Simulation summary

[r2SCAN ΔSCF] low-density a-InGaZnO4 model with ρ = 5.24 g·cm⁻³, Zn atom (neighbours O at 1.89, 1.95, 1.97 and 2.03 Å; nearest metal Ga at 2.88 Å; 3.46 Å from the defect) at an O vacancy (charge +2; the missing O was bonded to 2 Ga and 1 Zn; nearest metals Ga at 2.2 Å, Zn at 2.3 Å, Ga at 2.6 Å, Zn at 3.0 Å and Ga at 3.3 Å) (remark: not checked against measurements; a learned potential made the glass; the structure isn't a minimum in HSE06; includes a lasting rearrangement of the glass; without the cell's charged background, about 0.2 eV higher per unit of positive charge): Zn 2p binding energy relative to the average for zinc in the defect-free film = -0.34 eV
[r2SCAN ΔSCF] amorphous multicomponent oxide with In, Ga and Zn cations in a mole ratio of 1:1:2, Zn atom (neighbours O at 1.95, 1.98 and 2.07 Å; H at 1.58 Å; nearest metal Zn at 2.81 Å; 1.58 Å from the defect) at an O vacancy holding one H (charge -1; as H on metal; the missing O was bonded to 1 In and 2 Zn; nearest metals Zn at 1.6 Å, Zn at 1.9 Å, In at 2.0 Å, Zn at 3.0 Å and Zn at 3.1 Å) (remark: not checked against measurements; a learned potential made the glass; it may ionize in a larger cell; metals trap two of the electrons, and in HSE06 such forms are almost never as stable as charge +1; without the cell's charged background, about 0.2 eV higher per unit of positive charge): Zn 2p binding energy relative to the average for zinc in the defect-free film = -0.01 eV